Computed values

## gaseous ZnEt(OEt), name: ethoxo(ethyl)zinc
G0W0@ωB97X-D3(BJ)//ωB97X-D3(BJ) results
remark: not checked against measurements
binding energy of occupied level 2 (counted from the highest, with levels of like energy grouped): 9.7 eV
binding energy of occupied level 3 (counted from the highest, with levels of like energy grouped): 10.5 eV
binding energy of occupied level 4 (counted from the highest, with levels of like energy grouped): 12.5 eV
binding energy of occupied level 5 (counted from the highest, with levels of like energy grouped): 12.9 eV
binding energy of occupied level 6 (counted from the highest, with levels of like energy grouped): 13.2 eV
binding energy of occupied level 7 (counted from the highest, with levels of like energy grouped): 13.9 eV

## gaseous SnH(CF3), name: hydrido(trifluoromethyl)tin
G0W0@ωB97X-D3(BJ)//ωB97X-D3(BJ) results
remark: not checked against measurements
binding energy of occupied level 2 (counted from the highest, with levels of like energy grouped): 11.2 eV
binding energy of occupied level 3 (counted from the highest, with levels of like energy grouped): 14.7 eV
binding energy of occupied level 4 (counted from the highest, with levels of like energy grouped): 15.3 eV
binding energy of occupied level 5 (counted from the highest, with levels of like energy grouped): 15.6 eV
binding energy of occupied level 6 (counted from the highest, with levels of like energy grouped): 16.3 eV
binding energy of occupied level 7 (counted from the highest, with levels of like energy grouped): 19.2 eV

## gaseous BiF5, name: bismuth pentafluoride
G0W0@ωB97X-D3(BJ)//ωB97X-D3(BJ) results
remark: not checked against measurements
binding energy of occupied level 2 (counted from the highest, with levels of like energy grouped): 16.0 eV
binding energy of occupied level 3 (counted from the highest, with levels of like energy grouped): 16.3 eV
binding energy of occupied level 4 (counted from the highest, with levels of like energy grouped): 16.6 eV
binding energy of occupied level 5 (counted from the highest, with levels of like energy grouped): 17.9 eV
binding energy of occupied level 6 (counted from the highest, with levels of like energy grouped): 22.4 eV
binding energy of occupied level 7 (counted from the highest, with levels of like energy grouped): 37.0 eV

## gaseous GaMe(NH3), name: ammine(methyl)gallium
G0W0@ωB97X-D3(BJ)//ωB97X-D3(BJ) results
remark: not checked against measurements
binding energy of occupied level 2 (counted from the highest, with levels of like energy grouped): 10.7 eV
binding energy of occupied level 3 (counted from the highest, with levels of like energy grouped): 13.0 eV
binding energy of occupied level 4 (counted from the highest, with levels of like energy grouped): 13.3 eV
binding energy of occupied level 5 (counted from the highest, with levels of like energy grouped): 17.5 eV
binding energy of occupied level 6 (counted from the highest, with levels of like energy grouped): 21.1 eV
binding energy of occupied level 7 (counted from the highest, with levels of like energy grouped): 24.7 eV